Calculated properties

With r2SCAN+rVV10, we obtain for NiGeO3 (space group R32) (R32 order with 75% unlike pairs) (remark: doubtful: it includes the strain energy of another functional's geometry) a relative energy vs. the R-3 ordering with 25% heteroatomic pairs of 34.44 meV/atom.
Calculations on ZnTiO3 (space group R-3) (R-3 ordering, 38% unlike pairs) with r2SCAN yield a relative energy vs. the R-3 ordering with 25% heteroatomic pairs of 31.07 meV/atom.
With PBEsol, we obtain for MgGeO3 (space group R3) (R3 order with 62% unlike pairs) a relative energy vs. the R-3 ordering with 25% heteroatomic pairs of 110.6 meV/atom.
With RPA@r2SCAN, we obtain for MgTiO3 (space group R32) (R32 order with 75% unlike pairs) a relative energy vs. the R-3 ordering with 25% heteroatomic pairs of 54.47 meV/atom.